Simulation summary

ordered PbS₀.₈Te₀.₂ in Immm, neutral missing Pb atom (VPb) (site 1 of 3), 30-site supercell, all Δμ = 0 relative to the elemental phases by HSE (remark: doubtful: it includes the strain energy of another functional's geometry) → defect formation enthalpy ΔHf 2.40 eV
Ca3InN3 in P63/m, (0001) surface, 5.0 Å film by HISS+SOC → calculated band gap 2.39 eV
La₃ZnIn₂(110) slab in P4/mmm, thickness t = 5.3 Å by GGA-PBEsol (remark: doubtful) → D(E) averaged from about 0.2 eV below to about 0.2 eV above EF 1.068 states/eV per atom
SrMgIn₂Al in I-4m2, Cd-on-Mg substitution (CdMg), 1/5 substitution by GGA-PBEsol → ΔE_sub 0.12 eV
ScTiNi5Pd in P4/mmm by MACE-MPA-0 (machine-learned potential) → mixing energy relative to ScTiPd₆ and ScTiNi₆ in the P4/mmm structure 48.27 meV per atom
Sr4RuMnO8 in Cmmm, N substituting for O (next to 1 Mn), 1 in 16 by GGA-PBEsol (remark: not the ground state; doubtful) → spin polarisation near the Fermi level -10.52 %
MnHg15S16 in I-43m by r2SCAN+rVV10 → largest local magnetic moment (spin contribution) 4.297 Bohr magnetons
Y3RhPd2Ga3 in P-62m by optPBE-vdW → D(E) averaged from about 0.4 eV below to about 0.4 eV above EF 0.696 states/eV per atom
Mn₃AlTe₆ in P1, P-on-Te substitution (PTe) (next to 5 Mn), 1/18 substitution by PBEsol+DMFT → maximum long-time d-shell magnetic moment in the paramagnetic phase 3.522 Bohr magnetons, largest instantaneous d-electron local moment 3.681 Bohr magnetons
BaSrRhO3 in C2/m, (100) surface, 6.5 Å film by r2SCAN+D3(BJ) → workfunction 2.21 eV
ScAlO3 perovskite in Pnma, Ba substituting for Sc, 1 in 8 by GGA-PBEsol → calculated largest eigenvalue gap in the neighborhood of the Fermi level 4.109 eV, calculated gap between the highest occupied and lowest unoccupied levels 0.030 eV
ordered Zn₀.₅Hg₀.₅GePAs in P1 by MACE-MPA-0 (machine-learned potential) → K0 66 GPa
La₃Co₃Ni₃As₅P in Cmme, short dopant–dopant distance by r²SCAN → D(E) averaged from about 0.4 eV below to about 0.4 eV above EF 0.555 states/eV per atom, binding energy Eb of the defect pair (negative for attraction) -0.070 eV
MgAl2O4 spinel in Fd-3m, Mo substituting for Mg, 1 in 8 by r²SCAN → unit cell dimension a 8.129 Å
Na₂CdSTe(11-20) slab in P3m1, thickness t = 4.6 Å by GGA-PBEsol → VBM depth below vacuum 4.46 eV
AlP in P42/mnm, (001) surface, 15.6 Å film by HSE → nearest-neighbor distance averaged over all atoms 2.332 Å, slab thickness between the outermost nuclei 13.93 Å, shortest interatomic distance 2.302 Å
MgZn₂Te₃(010) slab in Cmc2₁, thickness t = 11.4 Å by HSE → VBM depth below vacuum 5.80 eV
lithium in Immm, substitutional Hf (HfLi), 1/48 substitution by GGA-PBEsol → D(E) averaged from about 0.4 eV below to about 0.4 eV above EF 0.522 states/eV per atom
PdTeI in P4₂/mmc, Br-on-Te substitution (BrTe), 1/8 substitution by optB86b-vdW (remark: doubtful: it includes the strain energy of another functional's geometry) → ΔE_sub -0.07 eV
lithium azide (LiN₃) in C2/m, (010) face, thickness t = 11.5 Å by HISS → VBM depth below vacuum 7.08 eV
LaIrAl in Pnma, neutral antisite Al on the La sublattice (AlLa), periodic cell with 24 atoms by r²SCAN → average outward breathing displacement of the defect's nearest neighbours -0.091 Å, largest host-atom relaxation distance 0.249 Å
Ba2Cu2SSe2 in P-1 by HSE → unit cell dimension a 4.203 Å, cell parameter along the b axis 6.539 Å, c 7.293 Å, crystal density 5.688 g cm⁻³, nearest-neighbor distance averaged over all atoms 2.601 Å, mean S–neighbor distance (2 nearest neighbors) 2.369 Å
Cu₃In₂(0001) slab in P-3m1, thickness t = 5.4 Å by GGA-PBEsol (remark: doubtful) → workfunction 4.23 eV
Ta3TiC2Sn2 in P3m1, (11-20) surface, 6.4 Å film by HSEsol+SOC → workfunction 4.16 eV
Ca₄MgTe₅ in R-3m by r²SCAN → E_f -1.72 eV per atom
VAl₁₂(001) slab in Im-3, thickness t = 11.3 Å by GGA-PBEsol → workfunction 4.14 eV
GaSF, Ge-on-Ga substitution (GeGa) in a sheet, 1/12 substitution by HSE → VBM depth below vacuum 7.00 eV
ordered In₀.₄Ga₀.₆P₀.₂As₀.₈(100) slab in Imm2, thickness t = 8.2 Å by GGA-PBEsol → VBM depth below vacuum 4.98 eV
Sc₂Ir₂O₇ in Fd-3m, Cr-on-Ir substitution (CrIr), 1/8 substitution by r²SCAN → unit cell dimension a 9.839 Å, mean dopant-site bond length (CN = 6) 1.947 Å, atomic volume change ΔΩ/Ω0 -0.389 %
Ca₃Pt₄Zn₇ in P-1, Ta-on-Ca substitution (TaCa) (18-fold site), 1/6 substitution by r2SCAN+SOC → D(E) averaged from about 0.4 eV below to about 0.4 eV above EF 0.380 states/eV per atom
zinc-blende beryllium sulfide, Ru-on-Be substitution (RuBe), 1/27 substitution by r2SCAN+D3(BJ)-ATM → total spin moment per cell 2 Bohr magnetons, largest local magnetic moment (spin contribution) 1.168 Bohr magnetons
Pd₄Ag₃Te in I4/mmm, neutral missing Te atom (VTe), 32-site supercell, all Δμ = 0 relative to the elemental phases by r2SCAN+D3(BJ)-ATM → defect formation enthalpy ΔHf 2.05 eV